compound & space group & theory & result \\
\hline
YMg3 & Pm-3m, cubic & DFT (r2SCAN) & interband part of Im ε(ω) at a photon energy of 0.5 eV 58; interband part of Im ε(ω) at a photon energy of 0.75 eV 55; interband part of Im ε(ω) at a photon energy of 1 eV 33; interband part of Im ε(ω) at a photon energy of 1.25 eV 27; interband part of Im ε(ω) at a photon energy of 1.5 eV 18; interband part of Im ε(ω) at a photon energy of 2 eV 10 \\
Nd2Co2Al & Immm, orthorhombic & DFT (r2SCAN) & avg. Bader charge (Nd) 1.21 e; avg. Bader charge (Co) -1.30 e; avg. Bader charge (Al) 0.20 e \\
ScPtGe & P-62m & DFT (r2SCAN) & D(EF) 0.27 per eV per atom \\
CsHg2TiI8 & P-1, triclinic & r²SCAN+U+rVV10 & V/N 42.5 Å³/atom \\
La6Cu2Sn7 & C2/m, monoclinic & DFT (r2SCAN) & bulk modulus B 62 GPa \\
LaYNi2Al4 & Amm2, orthorhombic & DFT (r2SCAN) & interband part of Im ε(ω) at a photon energy of 3 eV 13; interband part of Im ε(ω) at a photon energy of 5 eV 8.9 \\
SiTeSe & C2/m, monoclinic & r²SCAN+rVV10 & optical absorption per unit volume of a small spherical particle in water between 400 and 700 nm 18 μm²/μm³; optical absorption per unit volume of a small spherical particle in water between 700 and 1350 nm 4.1 μm²/μm³ \\
ScHf2 & C2/c, monoclinic & DFT (r2SCAN) & modulus of elasticity in shear 57.1 GPa; Young modulus 141 GPa; Poisson ratio 0.24; crystallographic density Dx 9.75 g cm⁻³; K 90.0 GPa; universal elastic anisotropy index 0.01 \\
Mg2Al & C2/m, monoclinic & DFT (r2SCAN) & V/N 20.3 Å³/atom \\
Rb4Pa3USe8 & R-3m, rhombohedral & r²SCAN+rVV10 & magnetic moment per atom 0.00 μB/atom \\
Ca2Co4Ge3P & P4mm & DFT (r2SCAN) & modulus of elasticity in shear 70.7 GPa; Young modulus 172 GPa; Poisson ratio 0.22; crystallographic density Dx 6.05 g cm⁻³; K 100 GPa; universal elastic anisotropy index 0.24 \\
CaGd2O4 & Pnma, orthorhombic & DFT (r2SCAN) & avg. Bader charge (Ca) 1.58 e; avg. Bader charge (Gd) 2.08 e; avg. Bader charge (O) -1.43 e \\
Nb(S2)(P2S6) & Cmce, orthorhombic & r²SCAN+rVV10 & elastic tensor component C11 80.5 GPa; elastic tensor component C12 23.0 GPa; elastic tensor component C13 4.4 GPa; elastic tensor component C22 27.0 GPa; elastic tensor component C23 6.0 GPa; elastic tensor component C33 11.2 GPa \\
La3YGe2C & Immm, orthorhombic & DFT (r2SCAN) & mean La Bader volume 25.0 Å^3; mean Y Bader volume 16.4 Å^3; mean Ge Bader volume 42.0 Å^3; mean C Bader volume 17.4 Å^3 \\
WFe2Ni2 & C2/m, monoclinic & DFT (r2SCAN) & worst-axis ρ0λ 23.7 ×10⁻¹⁶ Ω m²; transport spin polarization 9 % \\
Sr2AgSn & Fm-3m, cubic & DFT (r2SCAN) & mean Sr Bader volume 21.1 Å^3; mean Ag Bader volume 35.2 Å^3; mean Sn Bader volume 47.9 Å^3 \\
ZrSeSBr2 & P-1, triclinic & r²SCAN+rVV10 & Br 4p-band center vs. VBM (occupied states) -2.73 eV \\
CsBiMgF6 & Imma, orthorhombic & DFT (r2SCAN) & avg. Bader charge (Cs) 0.94 e; avg. Bader charge (Bi) 2.25 e; avg. Bader charge (Mg) 1.79 e; avg. Bader charge (F) -0.83 e \\
TiNi2B4 & Immm, orthorhombic & DFT (r2SCAN) & D(EF) 0.38 per eV per atom \\
FeF4 & P2_12_12_1, orthorhombic & r²SCAN+U & ratio of bulk to shear moduli (K/G) 1.45; longitudinal speed of sound 4.02 km s⁻¹; shear-wave speed cs 2.41 km s⁻¹; average sound speed v_avg 2.67 km s⁻¹; ΘD 344 K; glass limit of κ_lat 0.92 W/m-K \\
Na8ZrSi6O18 & R-3m & r²SCAN + SOC & valence-band spin splitting Δv 0.00 meV; coefficient α of the SOC-induced valence-band spin splitting 0.00 eV Å; CB spin splitting 0.00 meV; linear spin-splitting coefficient of the conduction band 0.00 eV Å \\
Fr3Sr2F7 & I4/mmm, tetragonal & DFT (r2SCAN) & ΔHf -3.50 eV atom⁻¹ \\
CsRbNpO4 & I4mm, tetragonal & r²SCAN+U & energy above the convex hull 5 meV atom⁻¹; crystallographic density Dx 6.25 g cm⁻³ \\
C12H15ClN2OS & P-1, triclinic & r²SCAN+rVV10 & O-site Vzz -18.3 ×10²¹ V/m²; O quadrupolar asymmetry parameter ηQ 0.94; absolute value of eQV_zz/h at the oxygen nucleus 11.3 MHz; max. NQR freq. (O) 3.03 MHz; S-site Vzz -21.9 ×10²¹ V/m²; S quadrupolar asymmetry parameter ηQ 0.72 \\